Calculated properties

At the PBEsol ΔSCF on r2SCAN+rVV10 geometries level, a C atom (bonded to 2 H, O and C; one of 4 alike) of intact adsorbed Si(OEt)4 on clean (001) face of TiSi2 in the C54 structure (coverage 0.64 per nm²) (remark: not checked against measurements; the thin slab distorts; the surface is metastable, as it has a lower form) shows a core-level C 1s binding-energy shift (relative to C bonded to 2 H, O and C in gaseous Si(OEt)4, after adding the adsorbate-free surface's work function) of -1.60 eV.
According to HSE06 on r2SCAN geometries, an O atom (bonded to 3 In and 1 Zn; 2.82 Å from the defect) at an O vacancy (charge 0; the missing O was bonded to 3 In and 1 Ga; nearest metals Ga at 1.5 Å, In at 2.2 Å, In at 2.2 Å, In at 2.8 Å and In at 3.6 Å) in amorphous indium gallium zinc oxide with an atomic ratio of In:Ga:Zn = 10:1:1 (remark: such values missed their lab check; a learned potential made the glass; the structure isn't a minimum in HSE06; includes a lasting rearrangement of the glass) has a C_Q (e²qQ/h) of ¹⁷O of -1.29 MHz.
At the HSE06-D3(BJ)//r2SCAN+rVV10 level, the etch step *Al + *NH2 + HCl(g) → *Al-Cl + NH3(g) (HCl turning NH2 into NH3; once the site has reacted with 1 HCl) on AlN(10-10) with coadsorbed NH2 (one on each surface Al) and H (one on each surface N) (0.93 nm² cell) shows a calculated Eg of the thin slab before reaction, surface states included of 4.63 eV, a highest occupied level of the slab relative to the vacuum level before reaction of -6.24 eV and an E_LUMO − E_vac of the slab before reaction of -1.60 eV.
At the r2SCAN meta-GGA level, a Ga atom (bonded to 4 O; 2.67 Å from the defect) at interstitial H (charge -1; as a hydroxyl; nearest metals Ga at 2.5 Å, Zn at 2.5 Å, Ga at 2.5 Å, Ga at 2.5 Å and Ga at 2.7 Å) in amorphous indium gallium zinc oxide with an atomic ratio of In:Ga:Zn = 1:4:1 (remark: not checked against measurements; a learned potential made the glass; metals trap two of the electrons, and in HSE06 such forms are almost never as stable as charge +1; includes a lasting rearrangement of the glass; without the cell's charged background, about 0.2 eV higher per unit of positive charge; with the core hole its sign may differ) shows an initial-state ΔBE(Ga 1s) vs. the Ga mean in the defect-free film of -0.35 eV and an initial-state gallium 1s core-electron binding energy minus that of the same atom without the defect of 0.23 eV.